{"compound": "Hg3(SO4)S2", "space_group": "Cm", "method": "rev-vdW-DF2", "average volume per atom [A^3/atom]": 22}
{"compound": "α-lithium boron nitride", "method": "DFT-r2SCAN", "ion-clamped dielectric constant": 3.65}
{"compound": "SrRu2Ge2", "space_group": "I4/mmm, #139", "method": "DFT-r2SCAN", "volume-normalized absorption cross-section of a small spherical particle in water, averaged over λ = 700–1350 nm [μm² per μm³]": 8.0, "volume-normalized absorption cross-section of a small spherical particle in water, averaged over λ = 400–700 nm [μm² per μm³]": 15.6}
{"compound": "potassium iodate (KIO3)", "space_group": "P1, #1", "method": "DFT-r2SCAN", "low-frequency dielectric constant": 8, "measured": "KIO3 (monoclinic, P21/m): static permittivity 16.9 (at 2 MHz)"}
{"compound": "Lu2IrSiTe", "space_group": "P63/mmc", "method": "DFT-r2SCAN", "volumetric mass density [g/cc]": 10.17, "decomposition energy ΔE_d (compound minus competing phases) [meV atom⁻¹]": 34, "cohesive energy of the solid [eV/atom]": 5.78, "density of states at the Fermi level [per eV per atom]": 0.53}
{"compound": "Ba2MoO3F4", "space_group": "Cc", "method": "DFT-r2SCAN", "average volume per atom [A^3/atom]": 16}
{"compound": "ordered SbOBr0.5Cl0.5", "space_group": "P-1, #2", "method": "an independent-particle absorption spectrum (r2SCAN, shifted to HSE06's gap)", "calculated absorption onset relative to the band gap [eV]": 0.01}
{"compound": "PdBrF", "space_group": "P2_1, #4", "method": "rev-vdW-DF2", "E_f [eV/atom]": -0.8}
{"compound": "GaAl2", "space_group": "I4/mmm, #139", "method": "DFT-r2SCAN", "E_f [eV/atom]": 0.1}
{"compound": "YCo2B2", "space_group": "I4/mmm, #139", "method": "phonons alone in PBEsol, at 300 K", "electron MFP at room temperature [nm]": 12.7}
{"compound": "Rh2ZrGa", "space_group": "I4/mmm, #139", "method": "DFT-r2SCAN", "volumetric mass density [g/cc]": 9.81, "density of states at the Fermi level [per eV per atom]": 0.26}
{"compound": "Lu2O2S", "space_group": "P-3m1", "system": "temperature: 300", "method": "DFT-r2SCAN", "lattice contribution to the thermal conductivity at room temperature, maximized over direction (Boltzmann equation, r2SCAN functional) [W/(m·K)]": 17.05, "mean κ_lat at room temperature with no phonon–isotope scattering (r2SCAN phonon BTE) [W/(m·K)]": 15.12, "four-phonon scattering rate of heat-carrying phonons normalized to their total rate at room temperature (Boltzmann equation, r2SCAN functional) [%]": 5, "phonon mean free path at 50% cumulative lattice thermal conductivity at room temperature (BTE, r2SCAN) [nm]": 55.9}
{"compound": "RbLiF2", "space_group": "I-42d", "method": "DFT-r2SCAN", "ion-clamped dielectric constant": 2.04, "lowest Γ-point optical vibrational wavenumber [1/cm]": 84, "highest phonon frequency at Γ with the non-analytical term correction [1/cm]": 585, "average frequency ω_avg of the polar lattice vibrations [1/cm]": 110}
{"compound": "NaBeH3", "space_group": "Cmcm, #63", "method": "HSE06, on the structure from r2SCAN", "ion-clamped dielectric constant from the HSE06 hybrid functional": 2.21}
{"compound": "Sr(PF6)F", "space_group": "P21/c", "method": "DFT-r2SCAN", "volumetric mass density [g/cc]": 3.54, "decomposition energy ΔE_d (compound minus competing phases) [meV atom⁻¹]": -22, "cohesive energy of the solid [eV/atom]": 4.58}
{"compound": "MgHfOs2", "space_group": "Fm-3m, #225", "method": "DFT-r2SCAN", "magnetic moment [μB/atom]": 0.0}
{"compound": "KAu3S2", "space_group": "P-3m1, #164", "method": "DFT-HSE06", "calculated direct band gap [eV]": 2.59}
{"compound": "Lu2HBr2", "space_group": "R-3m", "method": "r2SCAN+rVV10, from the optical spectrum", "Drude plasma frequency [eV]": 1.81}
{"compound": "KCu2Te2", "space_group": "I4/mmm, #139", "method": "DFT-r2SCAN", "magnetic moment [μB/atom]": 0.0}
{"compound": "LiIrBe2", "space_group": "Fm-3m, #225", "method": "DFT-r2SCAN", "average volume per atom [A^3/atom]": 10}
{"compound": "LiSrHS", "space_group": "P4/nmm, #129", "method": "DFT-r2SCAN", "calculated electronic band gap [eV]": 3.6}
{"compound": "YAgSe2", "space_group": "R-3m, #166", "method": "DFT-r2SCAN", "magnetic moment [μB/atom]": 0.0}
{"compound": "L12 FeNi3", "space_group": "Pm-3m, #221", "method": "DFT-r2SCAN", "rms group velocity of electrons at the Fermi energy [10⁵ m/s]": 5.80, "ω_p²(majority spin) − ω_p²(minority spin) [eV²]": 35.0}
{"compound": "Ca2LuAgSe4", "space_group": "Cmmm, #65", "method": "DFT-HSE06", "calculated electronic band gap [eV]": 2.7}